First-principles data

reaction Ti(CH3)(Cp)* → Ti(CH3)* + (Cp)* on Si/Ti-terminated Ti5Si3(0001)
functional: optB88-vdW//rev-vdW-DF2
remark: this method puts whole depositions too far uphill; the program warned about an electronic state
reaction energy for separately adsorbed reactants and products: 0.28 eV

F/Si(100)-(2×1) with F-Si-Si-F dimers, etch step (*Si)2CF2 + HF(g) → (*Si)CHF2 + *SiF (HF breaking the C-Si back bond; once the site has reacted with 1 F2; C in place of the reacting Si atom), 1.18 nm² surface cell
functional: rev-vdW-DF2//r²SCAN+rVV10
remark: not checked against measurements
product energy relative to the separated reactants at the best site found: -1.13 eV

reaction Ru(EtCp)2* + H* → Ru(EtCp)* + EtCpH* on Al/Ru-terminated RuAl(110), EtCpH: 1-ethylcyclopentadiene
functional: RPBE//rev-vdW-DF2
remark: this method puts whole depositions too far uphill
reaction energy for separately adsorbed reactants and products: -0.86 eV

N2H4(ads) → NH2NH(ads) + H(ads) on Me-amd-precovered (2.5 nm⁻²) Rh(111), 1.57 nm² cell, Me-amd: N,N'-dimethylacetamidinate
functional: r²SCAN+rVV10//rev-vdW-DF2
remark: not checked against measurements; the slab's lower magnetic state isn't used
reaction energy for separately adsorbed reactants and products: -0.52 eV

the reaction Ir(cyclo[CCH2CH2CHCHCH2CH2CH])(EtCp)* → Ir(EtCp)* + cyclo[CCH2CH2CHCHCH2CH2CH]* on Ir(100)
functional: RPBE//rev-vdW-DF2
remark: this method puts whole depositions too far uphill; an adsorbate's ring lies on the surface, and has nearly left its metal
reaction energy for separately adsorbed reactants and products: -1.06 eV

α-cristobalite SiO2(101) with a single-silanol density of 4.9 nm⁻², reaction O-H* + O-AlMe(OiPr)* → (O)2Al(OiPr)* + CH4 (later ligand exchange; following O-H* + AlMe2(OiPr) → O-AlMe(OiPr)* + CH4; the grafted Al is bonded to one O and one OH of the surface), 1.63 nm² supercell
functional: r²SCAN+rVV10
remark: not checked against measurements
energy of the separated products relative to the initial state: -0.54 eV
E_adsorbed products − E_reactants, before desorption: -0.70 eV
energy of desorption of the volatile reaction product: 0.16 eV

(CH3)2NNH2* dissociation into N(CH3)2* and NH2* on Pt(111)
functional: rev-vdW-DF2
remark: not checked against measurements
reaction energy for separately adsorbed reactants and products: -0.33 eV

the reaction Hf(CH3O)(MeCp)2(CH2)* → Hf(CH3O)(MeCp)2* + CH2* on Si-terminated HfSi(210) (axes b < c < a)
functional: RPBE//rev-vdW-DF2
remark: this method puts whole depositions too far uphill
reaction energy for separately adsorbed reactants and products: -0.06 eV

H/Si0.5Ge0.5(100)-(2×1) at a coverage of one H on each dimer atom, etch step (*Ge)2(*SiH)Ge• + Cl2(g) → (*Ge)2(*SiH)GeCl + Cl(g) (the dangling bond taking Cl from Cl2), 1.22 nm² surface cell
functional: HSE06-D3(BJ)//r²SCAN+rVV10 with a ωB97M-V cluster correction
remark: not checked against measurements; one random arrangement of the alloy; other bonds change too; without the halogen atom's spin-orbit coupling
reaction energy from separated reactants to separated products: -1.23 eV
relative energy of the adsorbed product state (separated reactants = 0): -2.84 eV

the reaction TiBr4* + SiI3* → TiBr3* + SiBrI3* on Si-terminated C49-TiSi2(021) (axes a < c < b)
functional: optB88-vdW//rev-vdW-DF2
remark: this method puts whole depositions too far uphill; an adsorbed state has a lower form, perhaps behind a barrier; the surface itself rearranges; an adsorbate has partly split
reaction energy for separately adsorbed reactants and products: 0.17 eV

H2 dissociation (H2* → 2 H*) on Mo(321) with 2.4 preadsorbed acac ligands per nm², 1.67 nm² cell, acac: acetylacetonate
functional: r²SCAN+rVV10//rev-vdW-DF2
remark: not checked against measurements; it may split as it lands
reaction energy for separately adsorbed reactants and products: -1.33 eV

TaNI3* → TaNI2* + I* on the N-terminated ε-TaN(10-11) surface
functional: optB88-vdW//rev-vdW-DF2
remark: this method puts whole depositions too far uphill
reaction energy for separately adsorbed reactants and products: -0.60 eV

amorphous Si3N4 with 4.3 F and 4.3 NH per nm², etch step (*N)2(*NH)SiF + HF(g) + H2O(g) → (*N)(*NH)SiF2 + *NH + H2O(g) (HF breaking the Si-N back bond (to *N), with H2O as the proton's relay), at the Si that starts bonded to F at 1.59, N at 1.69, N at 1.80 and N at 1.84 Å, whose 1.80 Å bond breaks, 1.16 nm² cell
functional: rev-vdW-DF2//r²SCAN+rVV10
remark: not checked against measurements; a ligand bridges two atoms, which the equation doesn't show; its edge-sharing tetrahedra may be unusually reactive; one patch of a glass that a learned potential made; one site of one small amorphous model; the surface is metastable, as it has a lower form
reaction energy from separated reactants to separated products: -0.07 eV

reaction CH3CH2C* → CH3CHC* + H* on Al-terminated D023-ZrAl3(110)
functional: rev-vdW-DF2
remark: not checked against measurements
reaction energy for separately adsorbed reactants and products: 0.04 eV

the reaction ZrBr* → Zr* + Br* on Si-terminated ZrSi2(021) (axes c < a < b)
functional: rev-vdW-DF2
remark: this method puts whole depositions too far uphill
reaction energy for separately adsorbed reactants and products: 0.58 eV

reaction Ni(tmeda)Cl2* → Ni(CH3N(CH2)CH2CH2N(CH3)CH3)Cl2* + H* on Al/Ni-terminated NiAl(110), tmeda: tetramethylethylenediamine
functional: optB88-vdW//rev-vdW-DF2
remark: this method puts whole depositions too far uphill
reaction energy for separately adsorbed reactants and products: -0.28 eV

H abstraction from adsorbed SiHOC(CF3)(CHC(CF3)(O)), giving SiOC(CF3)(CHC(CF3)(O))* + H*, on Cu(111)
functional: rev-vdW-DF2
remark: not checked against measurements
reaction energy for separately adsorbed reactants and products: 0.23 eV

surface dissociation step CH(ad) → C(ad) + H(ad) on CoAl(110), Al/Co termination
functional: r²SCAN+rVV10//rev-vdW-DF2
remark: not checked against measurements; the slab's lower magnetic state isn't used
reaction energy for separately adsorbed reactants and products: -0.25 eV

reaction Al(Me-amd)(CH3)2* → Al(Me-amd)(CH3)* + CH3* on Al-terminated Ni2Al3(10-11), Me-amd: N,N'-dimethylacetamidinate
functional: RPBE//rev-vdW-DF2
remark: this method puts whole depositions too far uphill
reaction energy for separately adsorbed reactants and products: -0.83 eV

reaction Sc(cyclo[CCHCHCHCH])(Cp)* → Sc(Cp)* + cyclo[CCHCHCHCH]* on Sc/Si-terminated ScSi(010) (axes c < a < b)
functional: rev-vdW-DF2
remark: this method puts whole depositions too far uphill
reaction energy for separately adsorbed reactants and products: 1.59 eV

HfSiO4 glass, reaction Si-O + H2S → Si-SH + H-O of one molecule with one Si-O bond, for cleavage of one 1.6 Å bond selected for a low transition-state energy, where the attacked Si has 4 O neighbors and the departing O has 2 Si neighbors, with an Si–O–Si angle of 130°
functional: rev-vdW-DF2 on r²SCAN+rVV10 geometries
remark: the same calculation in r2SCAN+rVV10 missed its lab check on reaction energies; a learned potential made the glass; the search is unsure in glasses with a metal; the molecule splits at another bond first; the attacked bond doesn't fully break
overall reaction energy from the free gas molecule and guest-free glass to the product (negative if downhill): -0.11 eV

dissociation of adsorbed CH2CO into adsorbed CH2C and O on Ni/Si-terminated NiSi(010) (b < a < c setting)
functional: rev-vdW-DF2
remark: not checked against measurements
reaction energy for separately adsorbed reactants and products: -0.83 eV

reaction NH3* → NH2* + H* on Ru(0001) precovered with 1.3 hfac per nm², 1.59 nm² cell, hfac: hexafluoroacetylacetonate
functional: RPBE//rev-vdW-DF2
remark: not checked against measurements
reaction energy for separately adsorbed reactants and products: 0.34 eV

F-covered monoclinic HfO2(-111), 18.3 F atoms/nm², ligand transfer F* + CF3COOH → CF3COO* + HF, which hands CF3COO to a top Hf atom (originally bonded to 5 F and 3 O), 1.31 nm² surface cell
functional: rev-vdW-DF2//r²SCAN+rVV10
remark: not checked against measurements; the ligand ends on another atom; the starting site has a lower form; the surface is metastable, as it has a lower form
reaction energy from the separated reactants to the separated products: -0.21 eV